- (101) surface of α-cristobalite SiO2 with 4.9 NH2 groups per nm², band of the N-H stretch of weakly hydrogen-bonded NH2 bonded to Hf and Si (the higher in wavenumber of 2 such; one mode per cell) at the reacting site after the step N-H* + Hf(NEtMe)4 → N-Hf(NEtMe)3* + HNEtMe, cell area 1.6 nm²: DFT-PBEsol (remark: one of several forms of this termination; the product may have lower forms) average length of the stretching bonds 1.033 Å